| Compound | Symmetry | Case | Method | Remark | Result |
|---|---|---|---|---|---|
| triclinic monocalcium phosphate (CaH4P2O8) | P-1, #2 | conduction electrons | r2SCAN + spin-orbit coupling | - | S at carrier concentration 1e+18 cm⁻³ and T = 900 K -551 μV/K; S at carrier concentration 1e+19 cm⁻³ and T = 900 K -354 μV/K; S at carrier concentration 1e+20 cm⁻³ and T = 900 K -170 μV/K |
| CaLa2S2F4 | I4/mmm | electrons | HSE06 + spin-orbit coupling | - | S at carrier concentration 1e+18 cm⁻³ and T = 900 K -568 μV/K; S at carrier concentration 1e+19 cm⁻³ and T = 900 K -370 μV/K; S at carrier concentration 1e+20 cm⁻³ and T = 900 K -179 μV/K |
| triclinic Mo2GaLiO8 | P-1, #2 | conduction electrons | r2SCAN + spin-orbit coupling | The electrons are so heavy that they may hop rather than move in bands, which the calculation assumes | S at carrier concentration 1e+18 cm⁻³ and T = 900 K -806 μV/K; S at carrier concentration 1e+19 cm⁻³ and T = 900 K -608 μV/K; S at carrier concentration 1e+20 cm⁻³ and T = 900 K -409 μV/K; S at carrier concentration 1e+21 cm⁻³ and T = 900 K -208 μV/K |
| orthorhombic CdNaAs | Pnma, #62 | conduction electrons | HSE06 + spin-orbit coupling | - | S at carrier concentration 1e+18 cm⁻³ and T = 900 K -117 μV/K; S at carrier concentration 1e+19 cm⁻³ and T = 900 K -103 μV/K |
| NaHF2 | I4/mcm | holes | r2SCAN + spin-orbit coupling | - | S at carrier concentration 1e+18 cm⁻³ and T = 900 K 942 μV/K; S at carrier concentration 1e+19 cm⁻³ and T = 900 K 744 μV/K; S at carrier concentration 1e+20 cm⁻³ and T = 900 K 546 μV/K; S at carrier concentration 1e+21 cm⁻³ and T = 900 K 347 μV/K |
| tetragonal Sn4CaTe5 | I4/mmm, #139 | conduction electrons | HSE06 + spin-orbit coupling | - | S at carrier concentration 1e+18 cm⁻³ and T = 900 K 65 μV/K; S at carrier concentration 1e+19 cm⁻³ and T = 900 K -187 μV/K; S at carrier concentration 1e+20 cm⁻³ and T = 900 K -221 μV/K; S at carrier concentration 1e+21 cm⁻³ and T = 900 K -126 μV/K |
| IrTaO4 | I41md | electrons | r2SCAN + spin-orbit coupling | The undoped crystal's own electrons and holes change the coefficient by 10 μV/K or more up to 10¹⁸ per cm³ at 900 K, and the second set's often at heavier doping and lower temperature too. Those values hang on the gap, and on giving electrons and holes the same relaxation time. r2SCAN usually makes a gap too narrow. HSE06 gives these bands a gap of 2.34 eV | S at carrier concentration 1e+18 cm⁻³ and T = 900 K -685 μV/K; S at carrier concentration 1e+19 cm⁻³ and T = 900 K -573 μV/K; S at carrier concentration 1e+20 cm⁻³ and T = 900 K -377 μV/K; S at carrier concentration 1e+21 cm⁻³ and T = 900 K -189 μV/K |
| PtN2S2 | C2/m | holes | HSE06 + spin-orbit coupling | - | S at carrier concentration 1e+18 cm⁻³ and T = 900 K 883 μV/K; S at carrier concentration 1e+19 cm⁻³ and T = 900 K 685 μV/K; S at carrier concentration 1e+20 cm⁻³ and T = 900 K 487 μV/K; S at carrier concentration 1e+21 cm⁻³ and T = 900 K 287 μV/K |